With rev-vdW-DF2//r²SCAN+rVV10, we obtain for a neutral As atom on Si's site in H-covered Si(111) (1.15 nm² cell) (remark: r2SCAN+rVV10 missed its lab check) a segregation energy from the eighth atomic layer to the top atomic layer (negative if favourable) of 0.37 eV, a segregation energy from the eighth atomic layer to the second atomic layer (negative if favourable) of 0.06 eV, a segregation energy from the eighth atomic layer to the third atomic layer (negative if favourable) of 0.06 eV, a segregation energy from the eighth atomic layer to the fourth atomic layer (negative if favourable) of 0.02 eV and a segregation energy from the eighth atomic layer to the top atomic layer, with that site's H gone to the gas as ½ H2 (negative if favourable) of -0.73 eV.